Computed values

Na₃S₄Ta [Fdd2]
functional: r2SCAN + spin-orbit coupling
valence-band spin splitting: 3 meV
CB spin splitting: 0.00 meV